* GaN, interstitial As, charge +3, no free-carrier scattering, averaged over directions: PBEsol (partly with r²SCAN force constants) + T-matrix and Boltzmann transport (remark: the same calculation in r2SCAN missed its lab check on dopants that give free carriers; the defect's scattering is probably a little low; rough, as an atom is too loosely held to be harmonic) critical defect density nc for a 10% loss of lattice thermal conductivity (LTC) at room temperature 2.9e+18 per cm³, critical defect density nc for a 50% loss of lattice thermal conductivity (LTC) at room temperature 3.6e+19 per cm³
* Ti2CN [I41/amd], interstitial O, most stable site, O takes a site of N and pushes that atom out, O next to 6 Ti and 1 C, one N atom moved from its own site to a site of C, host C displaced off the lattice sites, O taken from H2O with release of H2: r²SCAN+rVV10 on rescaled r²SCAN geometries (remark: not checked against measurements; the lowest interstitial has a host atom off its site, which may take a high barrier to reach; in the undisturbed crystal it would dissolve less, bind to vacancies much more strongly and perhaps move faster) energy of solution ΔE_sol (ZPE not included) 3.15 eV, solution energy including r2SCAN zero-point energy 2.92 eV
* anatase (TiO2), Y incorporated on the Ti sublattice paired with Y incorporated on the Ti sublattice, charge -1, spin 1/2, about C1 symmetry, nucleus: O with 3 Ti at 1.91 to 1.99 Å, 2.6 Å from the atom with the most spin: HSE06 principal component of A(¹⁷O) with the smallest absolute value -4.96 MHz, ¹⁷O HFC principal value Aii (second largest in magnitude) -5.06 MHz, ¹⁷O principal hyperfine coupling constant (largest in magnitude) -28.8 MHz, core-polarization contribution to the ¹⁷O isotropic hyperfine coupling constant 6.54 MHz
* amorphous SiOCN with 11% H (modelled as Si40O40N18C10H14), reaction Si-N + H2S → Si-SH + H-N of one molecule with one Si-N bond, at one 1.74 Å bond picked as typical, with the attacked Si bonded to 3 O and 1 N, and the leaving N to 1 H and 2 Si at angles of 107° and 139° to the bond: r²SCAN+rVV10 (remark: this method missed its lab check on reaction energies; the glass is a bond-switching model; the attacked bond doesn't fully break) ΔG of reaction at 25 °C, 1 bar per gas 2.10 eV, ΔG of reaction at 400 °C, 1 bar per gas 2.73 eV, ΔG of reaction at 900 °C, 1 bar per gas 3.53 eV